According to DFT-r2SCAN, Ag$_2$CaF$_8$Ir(001) (space group P2/m) (terminated by a half-occupied layer of Ag, with F beneath) has an average surface stress (f$_{xx}$ + f$_{yy}$)/2 (positive in tension) of -0.9 N/m.
According to r²SCAN+rVV10, Br$_2$ClInPb (space group Cmcm) has an E above hull of 39 meV/atom, a cohesive energy of 3.03 eV atom⁻¹, a theoretical density of 5.30 g/cm3 and a formation energy per atom including spin-orbit coupling of -0.962 eV atom⁻¹.
According to DFT-HSE06, Cl$_7$Nb$_3$Se$_5$(001) (space group P2$_1$/m) (Se-terminated, with Nb, 2 Cl, 2 Cl and Cl beneath, from the bulk band edges) has a CBM depth below vacuum of 4.48 eV.
At the DFT-HSE06 level, Al on Hf's site next to La on Hf's site in HfO2 (space group Pca21) (remark: the host may rearrange around Al_Hf–La_Hf(0)) shows a (0/2-) thermodynamic transition level above the valence band edge of 1.59 eV and a (0/2-) thermodynamic transition level below the conduction band edge of 4.50 eV.
According to DFT-HSE06, a Sm dopant on a Ge site in layered monoclinic GeS$_2$ (Wyck. 4e, frac. coords [0.17, 0.69, 0.78]) (remark: further charges may be stable; 4f levels left out) has a (3+/1+) thermodynamic transition level above the valence band edge of 0.85 eV, a (3+/1+) thermodynamic transition level below the conduction band edge of 2.61 eV, a (1+/1-) thermodynamic transition level above the valence band edge of 1.10 eV and a (1+/1-) thermodynamic transition level below the conduction band edge of 2.37 eV.
According to DFT-HSE06, a Si-on-P antisite in CdP$_2$Si chalcopyrite has an emission FWHM at 300 K for electron capture in charge state 0 of 0.28 eV.
At the r²SCAN+rVV10 with HSE06 band edges level, a vacancy on the Ge sublattice in Ba$_2$GeSe$_2$Te$_2$ (space group P2$_1$/m) (in the growth environment that most promotes this defect) shows a formation energy with the Fermi level at midgap of 1.85 eV.
According to DFT-r2SCAN, La$_2$Ni$_4$Sb$_3$Sn(001) (space group P$\bar{4}$m2) (La-terminated, with Sb beneath and, on the other side, Ni-terminated, with SnSb beneath) has an avg. surface energy γ$_s$ of 1.18 J/m^2 and an isotropic part of the mean tensile surface stress of -0.2 N/m.
At the r²SCAN+U+rVV10 level, MnAlCl6 (space group C2) shows a net magnetic moment of the monolayer of 4 μB per formula unit, a single-layer thickness (outermost atoms, center to center) of 2.79 Å, a relaxation strain of the exfoliated layer of 0.0 %, a d$_{interlayer}$ (bulk) of 5.80 Å and a d$_{min}$ (interlayer, atom to atom) of 3.60 Å.
According to r²SCAN with HSE06 band edges, interstitial Be in ZnBe2Se3 (space group Cc) (remark: further charges may be stable) has a ZPL position for hole capture by a center of charge +1 of 2.47 eV, an E$_{rel}$ (h⁺ capture at q = +1) of 0.98 eV, a mean phonon energy of the q → q + 1 hole-capture transition with q = +1 of 26 meV, a HR factor S, lower limit (h⁺ capture, charge state +1) of 37.5, a classical activation barrier to radiationless hole capture at a centre of charge +1 of 0.57 eV and an emission peak energy for radiative hole capture in charge state +1 of 1.49 eV.
At the r²SCAN+rVV10 with HSE06 band edges level, a Co dopant on a Ga site in Ga$_2$S$_2$Te (space group Cc) (at (0, 0.07, 0), Wyckoff 4a) shows a (1+/0) thermodynamic transition level above the valence band edge of 0.12 eV, a (1+/0) thermodynamic transition level below the conduction band edge of 2.41 eV, a (0/1-) thermodynamic transition level above the valence band edge of 0.75 eV, a (0/1-) thermodynamic transition level below the conduction band edge of 1.78 eV, a (1-/2-) thermodynamic transition level above the valence band edge of 2.32 eV and a (1-/2-) thermodynamic transition level below the conduction band edge of 0.21 eV.
According to r²SCAN+rVV10, a self-trapped electron polaron in MoS$_2$ (space group P6$_3$/mmc) (remark: The perfect crystal gains by a distortion that a defect or a carrier set off in another calculation, so it is probably unstable at 0 K, and these numbers are for the undistorted form; no self-trapped carrier was found) has an E$_{trap}$ of 0.00 eV.
According to DFT-r2SCAN, the (100) surface of EuHg (space group Pm-3m) (ending in half a plane of Hg over Eu) has an outward shift δz of outer Hg atoms with respect to mid-slab of -0.11 Å.
At the DFT-HSE06 level, S$_2$V (space group P6$_3$/mmc) shows a theoretical monolayer energy gap of 0.90 eV.
At the r²SCAN+U level, the (001) surface of Co2P2O7 (space group P-1) (ending in 2 O over Co) shows an E$_{surf}$ of 0.50 J/m^2.
At the DFT-HSE06 level, an Ir dopant on a Ti site in rutile O$_2$Ti (space group P4$_2$/mnm) shows a (3+/2+) thermodynamic transition level above the valence band edge of 0.26 eV, a (3+/2+) thermodynamic transition level below the conduction band edge of 3.14 eV, a (2+/1+) thermodynamic transition level above the valence band edge of 0.88 eV, a (2+/1+) thermodynamic transition level below the conduction band edge of 2.53 eV, a (1+/0) thermodynamic transition level above the valence band edge of 1.43 eV and a (1+/0) thermodynamic transition level below the conduction band edge of 1.97 eV.